Simulation summary

Q: What does DFT-PBEsol give for Ge₆S₂Se₃Te (P2/m, monoclinic)?
A: The volume per atom is 21.3 Å^3/atom.

Q: What does DFT (r2SCAN) give for CdZnSi₂Sb₃P (P1, triclinic)?
A: The volume per atom is 26.4 Å^3/atom.

Task: estimate the MACE-MPA-0 (machine-learned potential) result for delafossite PdCoO₂ (+0.75% strain applied along the [11̄00] axis).
Answer: volume per atom 11.0 Å^3/atom

Task: estimate the WC result for KAlBiH (P3m1, trigonal).
Answer: volume per atom 25.9 Å^3/atom